Computed values

Q: What does DFT-LDA give for the (10-10) surface plane of Zr8NO2 (P-3m1) (film 17.5 angstroms in thickness) (remark: doubtful: it includes the strain energy of another functional's geometry)?
A: The surface energy per unit area is 1.78 J/m^2.

Q: What does GGA-PBEsol give for the (11-20) surface plane of V4AuC2S (P-6m2) (film 4.5 angstroms in thickness)?
A: The surface energy per unit area is 2.41 J/m^2.

Q: What does r2SCAN+rVV10 give for the (001) surface plane of PdNi2Sn4 (C2/m) (film 10.1 angstroms in thickness)?
A: The surface energy per unit area is 1.27 J/m^2.

Q: What does r2SCAN meta-GGA give for the (11-20) surface plane of CrNbCN (R3m) (film 4.6 angstroms in thickness) (remark: doubtful)?
A: The surface energy per unit area is 3.01 J/m^2.

Task: estimate the HISS result for the (001) surface of ZrTiGe (I4/mmm) (14.8 Å film) (remark: doubtful: it includes the strain energy of another functional's geometry).
Answer: surface energy per unit area 1.74 J/m^2

Task: estimate the mBEEF result for the (0001) surface plane of Ca2Pd6Si (R-3m) (film 5.0 angstroms in thickness) (remark: doubtful: it includes the strain energy of another functional's geometry).
Answer: surface energy per unit area 0.99 J/m^2

Q: What does GGA-PBEsol give for the (11-20) surface of Fe2Ni5 (R-3m) (3.7 Å film)?
A: The surface energy per unit area is 2.66 J/m^2.

Q: What does r2SCAN meta-GGA give for the (110) surface plane of ordered CoGa0.2Al0.8 (P4/mmm) (film 6.0 angstroms in thickness)?
A: The surface energy per unit area is 2.32 J/m^2.

Task: estimate the HSE06 hybrid DFT result for the (110) surface plane of Zr3Mn2Au (P4/mmm) (film 4.5 angstroms in thickness) (remark: doubtful: it includes the strain energy of another functional's geometry).
Answer: surface energy per unit area 1.98 J/m^2

Q: What does EAM (force field) give for the (110) surface plane of Ti4Ta4W3 (C2/m) (film 13.4 angstroms in thickness)?
A: The surface energy per unit area is 2.06 J/m^2.

Task: estimate the PET-MAD-S 1.6 (machine-learned potential) result for the (010) surface plane of PtSn4-type IrSn4 (film 17.2 angstroms in thickness).
Answer: surface energy per unit area 0.65 J/m^2

Task: estimate the r2SCAN+D3(BJ)+SOC result for the (100) surface of BaZn2AlSn (I4mm) (4.6 Å film).
Answer: surface energy per unit area 0.91 J/m^2

Task: estimate the HISS result for the (110) surface plane of MgHN (Ama2) (film 7.0 angstroms in thickness) (remark: doubtful: it includes the strain energy of another functional's geometry).
Answer: surface energy per unit area 1.06 J/m^2

Q: What does GGA-PBEsol give for the (11-20) surface of Sc2Pd3Sn2 (R3m) (11.3 Å film)?
A: The surface energy per unit area is 1.34 J/m^2.

Task: estimate the HISS result for the (100) surface plane of Fe2Ir (C2/m) (film 16.7 angstroms in thickness) (remark: doubtful: it includes the strain energy of another functional's geometry).
Answer: surface energy per unit area 2.50 J/m^2

Q: What does GGA-PBEsol give for the (110) surface plane of Ta4WCr (P4/mmm) (film 6.7 angstroms in thickness)?
A: The surface energy per unit area is 2.92 J/m^2.

Task: estimate the r2SCAN meta-GGA result for the (010) surface of Ca4AuAgN2 (Amm2) (5.3 Å film).
Answer: surface energy per unit area 1.25 J/m^2

Q: What does r2SCAN meta-GGA give for the (110) surface plane of RhCu5 (P4/mmm) (film 7.3 angstroms in thickness)?
A: The surface energy per unit area is 1.87 J/m^2.

Task: estimate the MACE-MPA-0 (machine-learned potential) result for the (110) surface plane of Hf2Zr2NbN5 (I4mm) (film 6.7 angstroms in thickness).
Answer: surface energy per unit area 1.35 J/m^2

Q: What does OFR2 give for the (001) surface of RhAsTe (P213) (15.4 Å film) (remark: doubtful: it includes the strain energy of another functional's geometry)?
A: The surface energy per unit area is 1.03 J/m^2.

Q: What does HSEsol give for the (101) surface of CaLa2Cu2O6 (I4/mmm) (7.4 Å film) (remark: doubtful: it includes the strain energy of another functional's geometry)?
A: The surface energy per unit area is 1.08 J/m^2.

Task: estimate the HISS result for the (100) surface plane of VO (vanadium(II) oxide) (P4/nmm) (film 4.2 angstroms in thickness) (remark: doubtful: it includes the strain energy of another functional's geometry).
Answer: surface energy per unit area 1.13 J/m^2

Q: What does HSE06 hybrid DFT give for the (001) surface plane of VMo2 (P2_1/m) (film 14.9 angstroms in thickness) (remark: doubtful: it includes the strain energy of another functional's geometry)?
A: The surface energy per unit area is 3.09 J/m^2.

Task: estimate the GGA-PBEsol result for the (101) surface of FeCo5 (P4/mmm) (14.3 Å film).
Answer: surface energy per unit area 2.88 J/m^2

Q: What does MACE-MPA-0 (machine-learned potential) give for the (100) surface plane of ScMnSi (P4/nmm) (film 9.4 angstroms in thickness)?
A: The surface energy per unit area is 1.77 J/m^2.

Task: estimate the HSEsol result for the (110) surface plane of TiV2 (I4/mmm) (film 6.4 angstroms in thickness) (remark: doubtful: it includes the strain energy of another functional's geometry).
Answer: surface energy per unit area 2.62 J/m^2

Task: estimate the GGA-PBEsol result for the (110) surface of Hf4VC5 (I4/mmm) (9.1 Å film).
Answer: surface energy per unit area 1.67 J/m^2

Task: estimate the HSE06 hybrid DFT result for the (110) surface plane of LaScAl2 (P4/mmm) (film 12.5 angstroms in thickness) (remark: doubtful: it includes the strain energy of another functional's geometry).
Answer: surface energy per unit area 1.10 J/m^2

Q: What does r2SCAN+SOC give for the (100) surface plane of CsNa2TaS4 (I-42m) (film 14.4 angstroms in thickness) (remark: doubtful: it includes the strain energy of another functional's geometry)?
A: The surface energy per unit area is 0.25 J/m^2.

Task: estimate the r2SCAN+SOC result for the (010) surface of BaAuSbTe3 (P21/m) (11.1 Å film) (remark: doubtful: it includes the strain energy of another functional's geometry).
Answer: surface energy per unit area 0.32 J/m^2

Task: estimate the PET-MAD-S 1.6 (machine-learned potential) result for the (010) surface of Sr3Pd2Sn3 (C2/m) (9.3 Å film).
Answer: surface energy per unit area 0.99 J/m^2

Task: estimate the DFT-LDA result for the (110) surface plane of IrSnSe (P2_1/c) (film 8.6 angstroms in thickness) (remark: doubtful: it includes the strain energy of another functional's geometry).
Answer: surface energy per unit area 1.66 J/m^2